1. orthorhombic MgZn2SeTe2 (space group Imm2, no. 44), shear strain of +4.5% between the [100] and [010] directions: r2SCAN lowest optical phonon frequency at Γ (imaginary shown as negative) 57.25 cm^-1, average ε∞ 6.394, static refractive index n(0) averaged over directions 2.529
2. hexagonal TiGaB (space group P-6m2, no. 187), +1% (0001) biaxial strain, out-of-plane dimension fixed: PBEsol lowest optical phonon frequency at Γ (imaginary shown as negative) 127.2 cm^-1
3. Hf2Pd3Ag (space group P4mm): PET-OMat-S (machine-learned potential) lowest optical phonon frequency at Γ (imaginary shown as negative) 72.98 cm^-1
4. tetragonal ordered CaIn0.5Ga0.5N (space group P4mm, no. 99), P = 6 GPa: PET-OMat-S (machine-learned potential) lowest optical phonon frequency at Γ (imaginary shown as negative) 115.2 cm^-1
5. trigonal ordered Sn0.25Ge1.75C (space group P3m1, no. 156), [11-20] axis strained by +1%, remaining dimensions unchanged: r2SCAN lowest optical phonon frequency at Γ (imaginary shown as negative) 46.72 cm^-1
6. Sn2Ge3SiN8 (space group R3m), -1.5% uniaxial strain along [0001]: PBEsol lowest optical phonon frequency at Γ (imaginary shown as negative) 115.2 cm^-1, directionally averaged lattice thermal conductivity κL at 300 K 16.69 W m-1 K-1, phonon thermal conductivity κph in the plane normal to c at 300 K 15.61 W m-1 K-1, κph ∥ c at 300 K 18.85 W m-1 K-1, directionally averaged lattice thermal conductivity at 300 K without isotope scattering 17.25 W m-1 K-1
7. trigonal Ba3Hf2PbO9 (space group P-3m1, no. 164): PBEsol lowest optical phonon frequency at Γ (imaginary shown as negative) 49.08 cm^-1, average ε∞ 5.001, static refractive index n(0) averaged over directions 2.236, refractive index difference ne − no -0.003
8. tetragonal YZr2Al (space group P4/mmm, no. 123), constrained to the ScZr2Al lattice: SevenNet-l3i5 (machine-learned potential) lowest optical phonon frequency at Γ (imaginary shown as negative) 111.8 cm^-1
9. tetragonal YTi2N3 (space group I4/mmm, no. 139), P = 1.5 GPa: PBEsol lowest optical phonon frequency at Γ (imaginary shown as negative) 194.2 cm^-1
10. Sr2LuAsO6 (space group C2/m): PBEsol lowest optical phonon frequency at Γ (imaginary shown as negative) 45.02 cm^-1, average ε∞ 4.265, static refractive index n(0) averaged over directions 2.065
11. wurtzite MgTe (space group P63mc), +0.75% biaxial strain in the (0001) plane: WC lowest optical phonon frequency at Γ (imaginary shown as negative) 36.84 cm^-1
12. tetragonal rutile VO2, P = 4.5 GPa: MACE-MPA-0 (machine-learned potential) lowest optical phonon frequency at Γ (imaginary shown as negative) 109.9 cm^-1
13. monoclinic Sr2CaMoO6 (space group C2/m, no. 12): HSE06 lowest optical phonon frequency at Γ (imaginary shown as negative) 70.78 cm^-1
14. tetragonal BaS3 (space group P-421m, no. 113): PBEsol lowest optical phonon frequency at Γ (imaginary shown as negative) 77.54 cm^-1, average ε∞ 6.738, static refractive index n(0) averaged over directions 2.596
15. trigonal ordered Cs0.5Na2.5Bi (space group P3m1, no. 156): PET-MAD-S 1.6 (machine-learned potential) lowest optical phonon frequency at Γ (imaginary shown as negative) 28.11 cm^-1
16. zinc-blende BP, under uniaxial strain of -0.8% in the [001] direction: r2SCAN lowest optical phonon frequency at Γ (imaginary shown as negative) 822.2 cm^-1